DFT results

Task: estimate the RPBE + transition-state theory with a kT/h prefactor result for an In dangling bond (backed by two P and one O) near the interface of Al2O3 on In-terminated InP(001) (0.5 Å into the InP from interface 1, the upper cation-terminated (001) face of InP against Al2O3, total charge 0, reaction: In-H → bare In + H on a nearby anion) (remark: one path at one site in one model; not checked against measurements).
Answer: lg(kf/s⁻¹), ZPE-corrected, at 125 °C 2.5, lg(kf/s⁻¹), ZPE-corrected, at 400 °C 7.0, common logarithm of the zero-point-corrected back-reaction rate in s⁻¹ at 125 °C 10.4 and common logarithm of the zero-point-corrected back-reaction rate in s⁻¹ at 400 °C 11.7

Q: What does HSE give for aluminum-site osmium in alpha-aluminum oxide [R-3c, rhombohedral] (q = +3, S = 1, approximate C1 symmetry)?
A: The sum of Al atomic spin populations is 0.04 electrons, the sum of O atomic spin populations is 0.65 electrons and the sum of Os atomic spin populations is 1.31 electrons.

Q: What does HSE give for hydrogen in an interstitial position neighboring aluminum-site calcium in 2H-aluminum nitride (charge +1, spin 1/2, about C1 symmetry, nucleus: H with 1 N at 1.03 Å, part of the defect, 4.69 Å from the atom with the most spin)?
A: The ¹H isotropic hyperfine coupling constant is 0.68 MHz, the T(¹H) (A∥ = A_iso + 2T) is 0.92 MHz and the ∫(ρ↑ − ρ↓) dV over the atom's Voronoi cell is 0.000 electrons.

Task: estimate the rev-vdW-DF2 result for an ordered monolayer of the alkyne C20H38 (R-C≡CH → RCC* + ½ H2, R = octadecyl) on Co(0001) (clean surface) (surface density 3.81 molecules per nm², 1 in each cell).
Answer: n(gauche) for the tail bonds 0 per cell, mean count of surface attachment bonds 6 per molecule and avg. bond length, adsorbate C to substrate Co 2.00 Å

Task: estimate the ωB97X-D3(BJ) result for the IrHF5 + H2 → IrH2F4 + HF protolysis transition state in the gas phase (doublet path, step 1 of 2).
Answer: H-F internuclear distance for the bond formed in going from reactants to products 1.27 Å and MBO of the H–F bond that forms in the reaction 0.33

Q: What does LAK on r²SCAN geometries give for an O atom (bonded to 1 Ga and 3 Zn; to 1 Ga and 2 Zn without the defect; 3.57 Å from the defect) at an O vacancy with one H 4.1 Å away (charge +1; as H on metal; the missing O was bonded to 2 Ga and 1 Zn; the metals nearest to the vacant site are Zn at 2.0 Å, Ga at 2.5 Å, Ga at 3.3 Å, In at 3.6 Å and In at 3.7 Å) in a-InGaZnO4 (low density, 4.75 g/cc) (remark: such values missed their lab check; a learned potential made the glass; includes a lasting rearrangement of the glass; the sign means little, as η is near 1)?
A: The ¹⁷O quadrupolar coupling constant C_Q is 3.52 MHz.

Task: estimate the r²SCAN result for GaSb (F-43m) with C on 3.12% of the Sb sites (5.5×10²⁰ cm⁻³) (periodic array of neutral dopants, at the undoped r2SCAN+rVV10 lattice, no spin-orbit coupling) (remark: not checked against measurements).
Answer: dopant scattering strength for holes 0.30 eV from the band edge at scattering vector 0.52 Å⁻¹, as rms matrix element times cell volume 94 eV Å³

Q: What does PBEsol on HSE06 geometries give for silicon-site platinum in 3C-silicon carbide [F-43m, cubic] (3C polytype, charge +1, spin 1/2, about C1 symmetry, nucleus: Si with 4 C at 1.88 to 1.90 Å, 3.15 Å from the atom with the most spin) (remark: the isotropic part lacks core polarization)?
A: The ²⁹Si Fermi contact term is -12.0 MHz and the ²⁹Si anisotropic hyperfine parameter b (with A∥ = a + 2b) is -1.20 MHz.

Task: estimate the r²SCAN with half a core hole result for an O atom (neighbours Zn at 1.91 Å (which has 4 O), Zn at 1.92 Å (4 O), Zn at 2.06 Å (4 O), Zn at 2.08 Å (5 O)) in amorphous Ga-Zn oxide (Ga:Zn = 1:5) (defect-free, quenched sample 5, 1 eV broadening, energy scale calibrated to ZnO's measured peak) (remark: such values missed their lab check; a learned potential made the glass).
Answer: E_onset (O K-edge, σ = 0.25 Mb) 531.74 eV, centre of gravity of the oxygen K-edge X-ray absorption spectrum over 528–548 eV 538.88 eV, O K-edge XANES peak energy (peak 1 of 2) 537.0 eV and energy of the 2nd of 2 maxima in the oxygen K-edge X-ray absorption spectrum 539.1 eV

Task: estimate the r²SCAN+rVV10 result for rutile TiO2 ((111) film at 0% biaxial strain, space group P42/mnm, the ideal rutile cell's axes a ≤ b) (remark: this method missed its lab check; r2SCAN+rVV10 missed a lab check of how strain shifts anatase's soft mode; undoped rutile TiO2 comes out much too soft).
Answer: relative weight of the soft mode in the phonon part of the permittivity (E ∥ a) 0.99 and soft-mode fraction of the ionic dielectric tensor component ε_ion,bb 0.99

Task: estimate the TASK result for oxygen vacancy near the interface of silicon (111) with SiO2 (5.3 Å deep in the a-SiO2 layer measured from interface 1, bonded to 2 Si) (remark: one site in one model; shallow levels aren't counted).
Answer: stable charge q for EV ≤ EF ≤ EC of Si 0.00 e

Task: estimate the r²SCAN result for P diffusion along the Σ13 (31-40)[0001] symmetric tilt grain boundary in hcp Ru (remark: this method missed its lab check).
Answer: diffusion activation energy along [0001], including any defect formation 2.34 eV, diffusion activation energy along [5-720], including any defect formation 2.72 eV, activation energy difference relative to bulk diffusion, along the easiest direction -1.28 eV and Qgb − Qv + E_seg (minimum over directions, E_seg < 0 for segregation) -3.52 eV

Q: What does r²SCAN+rVV10 give for the band of the N-C stretch of CH3 bonded to N (one mode per cell) at the reacting site after the step Si-H* + Hf(NEtMe)4 → Si-NEtMe* + HfH(NEtMe)3 on Si(100)-(2×1):H with one H bonded to each Si of every dimer (cell area 1.2 nm²) (remark: not checked against measurements; the product may have lower forms)?
A: The IIR per cell (E ⊥ surface) is 24 km/mol.

Task: estimate the rev-vdW-DF2 with HSE06 band edges result for Sb on Zn's site in MgZnSe2 [P-4m2] (an ordered alloy, with the pure elements as reservoirs) (remark: not checked against measurements).
Answer: formation energy with the Fermi level at midgap 2.24 eV and lowest-formation-energy charge state at midgap 1 e

Task: estimate the r²SCAN result for manganese on Si sites in the tetragonal MoSi2(110) / N-terminated TiN(111) coincidence interface (A = 0.71 nm² per solute, coincidence lattice of 4:9 surface meshes, azimuthal rotation 0.1°, TiN strained by 0.9% and 0.6%) (remark: not checked against measurements; an idealized interface, with no sites tried inside the TiN; the host has moments that may be an artifact; the fracture surfaces are metastable).
Answer: E_seg at the TiN fracture surface vs. a bulk MoSi2 substitutional site (negative = bound) -2.08 eV

Task: estimate the LDA result for polar orthorhombic (Pca21) HfO2 with La on 6.25% of the cation sites and Nb on 6.25% of the cation sites ((001) film at -2% biaxial strain, one quasi-random Hf28La2Nb2O64 cell, uniform polarization reversal with the polar and spacer layers swapping roles) (remark: not checked against measurements).
Answer: activation barrier for ferroelectric switching 53.0 meV per formula unit, ΔE between final and initial polarization states, E_final − E_initial, with dopants kept on their original sites -2.6 meV per formula unit and Psp (half the switching charge along c) 59.6 μC/cm²

Task: estimate the PBEsol on r²SCAN geometries result for vacancy-assisted antimony migration in tungsten [Pm-3n, cubic] (replacing tungsten, with a tungsten-site vacancy as its partner) (remark: the same calculation in r2SCAN missed its lab check on differences between solutes).
Answer: Ea for diffusion, equilibrium cv 6.09 eV and Q at fixed vacancy concentration 2.34 eV

Q: What does detailed balance with unit sticking on r²SCAN+rVV10//rev-vdW-DF2 give for HCN adsorbed on the Pt(111) surface (remark: the same calculation in rev-vdW-DF2 missed its lab check on binding energies)?
A: The log10 k_des(200 °C) in s⁻¹ is 2.6, the log10 k_des(300 °C) in s⁻¹ is 5.0 and the log10 k_des(400 °C) in s⁻¹ is 6.7.

Task: estimate the r²SCAN+rVV10 result for (0001)-oriented wurtzite Zn0.67Mg0.33O between short-circuited carbon-terminated TiC(111) electrodes (8 cation planes thick, ordered alloy with zigzag chains of the rarer cation, rock-salt TiC strained to fit the film, single domain, at the interface that the polarization points toward) (remark: not checked against measurements; the electrode is strained by up to 6.1%; an electrode reconstructed; an interface reacted; the film reconstructed here).
Answer: N_contacts/A for Zn(film)–C(electrode) 11.0 per nm², smallest interatomic separation between film-side Zn and electrode-side C 2.06 Å, average Zn(film)–C(electrode) contact distance 2.11 Å, N_contacts/A for O(film)–Ti(electrode) 22.0 per nm², smallest interatomic separation between film-side O and electrode-side Ti 2.10 Å and average O(film)–Ti(electrode) contact distance 2.14 Å

Task: estimate the PBE0-D3(BJ)/SMD//B3LYP-D4 result for the cleavage of the Si–O bond by aqueous F⁻ in the Si(OSiH3)3-OH cluster model of SiO2 (3 additional explicit water molecules, 1 M etchant, associative mechanism) (remark: this method missed its lab check).
Answer: ΔG of the adduct intermediate with respect to the separate reactants at 25 °C 31.2 kJ/mol and ΔG of the product complex vs. separated reactants (25 °C) 88.0 kJ/mol

Task: estimate the HSE result for interstitial oxygen near the interface between amorphous HfO2 and the underlying amorphous In2O3 (interface 1, depth 1.4 Å into a-In2O3, CN(In) = 2 and CN(O) = 1 for charge +2, CN(In) = 4 for charge -2) (remark: one site in one model; shallow levels aren't counted; includes a wider rearrangement of the stack; the defect moves or rebonds away from this site; its depth differs with its charge).
Answer: stable charge state at the a-In2O3 VBM 2 e and most stable charge state when EF lies at the CBM of a-In2O3 -2 e

Q: What does rev-vdW-DF2//r²SCAN+rVV10 give for the reaction N-AlEt2* + N2H4 → N-AlEt(NHNH2)* + C2H6 (co-reactant's ligand exchange; following N-H* + AlEt3 → N-AlEt2* + C2H6; the grafted Al is bonded to one N and two NH2 of the surface) on β-Si3N4(0001) terminated with 6.0 NH2 and 6.0 NH groups per nm² (1.50 nm² supercell) (remark: r2SCAN+rVV10 missed its lab check on barriers; a higher saddle may lie on the way)?
A: The barrier height ΔE‡ referenced to the adsorbed reactant state is 1.45 eV, the E(TS) − E(separated reactants) is 0.95 eV and the reverse activation barrier Ea,r with respect to the adsorbed products is 2.09 eV.

Task: estimate the r²SCAN+rVV10 result for the band of the symmetric C-H stretch of CH3 bonded to C (mixed with the antisymmetric C-H stretch of CH3 bonded to N; one mode per cell) at the reacting site before the step O-Hf(NEtMe)(OH)2* + H2O → O-Hf(OH)3* + HNEtMe (earlier: Hf(NEtMe)4 binds at O-H and loses NEtMe as HNEtMe, then H2O replaces the grafted group's NEtMe with OH, releasing HNEtMe (twice)) on (101) surface of α-cristobalite SiO2 with 4.9 Q³ silanols/nm² (cell area 1.6 nm²) (remark: such values missed their lab check in r2SCAN+rVV10).
Answer: harmonic frequency 3018 1/cm and ν_anh (Morse estimate) 2889 1/cm

Q: What does r²SCAN+rVV10 on rescaled r²SCAN geometries give for one He atom captured by the Si monovacancy in zirconium disilicide [Cmcm, orthorhombic] (energetically preferred site on the Si sublattice) (remark: not checked against measurements)?
A: The log₁₀ cv for 50% He trapping at 100 °C (cv in vacancies per host atom) is -26.1, the log₁₀ cv for 50% He trapping at 400 °C (cv in vacancies per host atom) is -15.0 and the log₁₀ cv for 50% He trapping at 800 °C (cv in vacancies per host atom) is -9.9.